r2SCAN+rVV10 predicts that monoclinic C10H8Br2N2Pb (C2/c, #15) has a B/G ratio of 3.88, a longitudinal wave velocity of 2.38 km s⁻¹, a S-wave velocity V_S of 1.04 km s⁻¹, an average speed of sound of 1.17 km s⁻¹, a T_Debye of 148 K and a minimum lattice thermal conductivity of 0.44 W/m-K. r2SCAN meta-GGA predicts that AsO2 (C2/c) has a conduction-band effective mass at 23° from [10−1] of 0.78 m0, an effective mass of electrons along the crystallographic b axis of 0.91 m0 and a conduction-band effective mass at 20° from [101] of 2.0 m0. r2SCAN+rVV10 gives monoclinic PtY6Te3S2 (C2/m, #12) a 5p-projected electron count per Te site in the occupied bands of 4.6, a centre of gravity of the occupied Te 5p states with respect to the Fermi energy of -4.07 eV, a 3p-projected electron count per S site in the occupied bands of 4.7 and a centre of gravity of the occupied S 3p states with respect to the Fermi energy of -5.18 eV. r2SCAN meta-GGA gives hexagonal Ir2Mg4GeSi (P-6m2, #187) a minimum iridium–germanium bond distance d_min of 2.44 Å, a minimum iridium–silicon bond distance d_min of 2.44 Å, a minimum magnesium–iridium bond distance d_min of 2.84 Å and a nearest-neighbour Mg–Mg distance of 2.84 Å. r2SCAN+U predicts that monoclinic NaCoCO7P (P21, #4) has an average cobalt spin moment with its induced spin polarisation included of 1 μB. r2SCAN meta-GGA gives Sc4Ir2In5 (P2/m) a DOS(E_F) (with SOC) of 0.52 per eV per atom. r2SCAN meta-GGA gives SrCa2MoO6 (P21/c) a 11 component of the elastic stiffness tensor in Voigt notation of 202 GPa, a 12 component of the elastic stiffness tensor in Voigt notation of 83.7 GPa, a 13 component of the elastic stiffness tensor in Voigt notation of 67.8 GPa, a 22 component of the elastic stiffness tensor in Voigt notation of 223 GPa, a 23 component of the elastic stiffness tensor in Voigt notation of 56.3 GPa and a 33 component of the elastic stiffness tensor in Voigt notation of 171 GPa. r2SCAN+rVV10 predicts that BaAuAmSe3 (Cmcm) has a site-resolved magnetic moment (Au) of -0.06 μB and a site-resolved magnetic moment (Am) of 6.04 μB. r2SCAN meta-GGA predicts that trigonal U2YK3O9 (P-3m1, #164) has an average partial charge on potassium by Bader partitioning of 0.86 e, an average partial charge on yttrium by Bader partitioning of 2.26 e, an average partial charge on uranium by Bader partitioning of 2.98 e and an average partial charge on oxygen by Bader partitioning of -1.20 e. r2SCAN meta-GGA predicts that Na4PdGeO6 (C2) has an atomic volume of 11 Å^3/atom. r2SCAN meta-GGA gives MgAg5Al2 (I4/mmm) (remark: metallic, and in good metals electrons carry most of the heat) a B/G ratio of 3.28, a longitudinal wave velocity of 4.32 km s⁻¹, a S-wave velocity V_S of 2.01 km s⁻¹, an average speed of sound of 2.26 km s⁻¹, a T_Debye of 263 K and a minimum lattice thermal conductivity of 0.71 W/m-K. r2SCAN meta-GGA gives cubic Ga4W (Im-3m, #229) a tungsten 5d density of states at the Fermi energy per eV per tungsten atom of 0.10, a gallium 4s density of states at the Fermi energy per eV per gallium atom of 0.001 and a gallium 4p density of states at the Fermi energy per eV per gallium atom of 0.027.